Simulation summary

PBE run on Ti/AlP(2 ML)/GaP(110) finished: electron barrier height = 1.74 eV, W_sep = 2.15 J m⁻², pinning parameter S = 0.11
r²SCAN+rVV10 run on PbHg3Si2F18 [P-3], (01-12) surface finished: semi-local DFT ionization potential (IP) = 9.79 eV, CBM depth below vacuum (semi-local functional) = 7.02 eV
r2SCAN meta-GGA run on Ge: germanium with 2 O and 1 Si added, structure 98b30d finished: energy relative to the starting structure = 0.05 eV
r²SCAN+rVV10 run on AlOBr [Pmmn] finished: mass density = 4.16 g/cm^3, energy relative to competing phases = 51 meV/atom, E_coh = 5.06 eV per atom
r2SCAN meta-GGA run on La2LuMg [#225] finished: V/N = 32.1 Å^3/atom
r2SCAN meta-GGA run on cobalt monoboride(111) [#63], without spin polarization finished: work function = 5.33 eV
r²SCAN+rVV10 run on Cs3BiTe4 [#1] finished: magnetic moment = 0.00 μB per atom
r2SCAN meta-GGA run on Pt3Sb [Pm-3m] finished: formation energy per atom = -0.09 eV per atom